β-Si3N4(0001) slab terminated by 6.0 NH2 and 6.0 NH per square nanometer of surface, N atom (in H6HfN3; bonded to 2 H and Hf; accepting an H bond from N; one of 3 alike) of the adsorbed product of the step N-Hf(NH2)2(NEtMe)* + NH3 → N-Hf(NH2)3* + HNEtMe (earlier: Hf(NEtMe)4 binds at N-H and loses NEtMe as HNEtMe, then NH3 replaces the grafted group's NEtMe with NH2, releasing HNEtMe (twice)), at a coverage of 0.67/nm² / r2SCAN on r2SCAN+rVV10 geometries (remark: the product may have lower forms) / Bader charge on N in the ground state -1.43 e / Bader charge on N in the core-hole state, including the charge of the hole -1.27 e / gain in QTAIM electron population of the adsorbate due to the core hole (exaggerates the charge transfer) 0.19 / range (max − min) of N 1s shifts over like atoms in the initial-state approximation 0.15 eV
Si(100)-(2×1), with one Cl on each dimer atom, N atom (bonded to H and 2 C) of intact adsorbed imidazole, coverage 0.85 per nm² / r2SCAN on r2SCAN+rVV10 geometries (remark: a bond of the surface opens) / Bader charge on N in the ground state -1.37 e
adsorbate-free Mo(110), N atom (in C10H24MoN3; bonded to 2 C and Mo) of reacted Mo(NtBu)2(NMe2)2 (split into C10H24MoN3 (on Mo) and C2H6N (on Mo)), at a coverage of 0.65/nm² / r2SCAN on r2SCAN+rVV10 geometries (remark: other products may be lower) / Bader charge on N in the ground state -1.23 e / Bader charge on N in the core-hole state, including the charge of the hole -1.19 e / gain in QTAIM electron population of the adsorbate due to the core hole (exaggerates the charge transfer) 0.76
(2×2)-O_hcp/Ru(0001) at θ_O = 0.25, N atom (bonded to 3 Si) of intact adsorbed trisilylamine, at a coverage of 0.99/nm² / r2SCAN on r2SCAN+rVV10 geometries (remark: at best metastable, as a reacted form is lower) / Bader charge on N in the ground state -2.29 e / Bader charge on N in the core-hole state, including the charge of the hole -1.75 e / gain in QTAIM electron population of the adsorbate due to the core hole (exaggerates the charge transfer) 0.49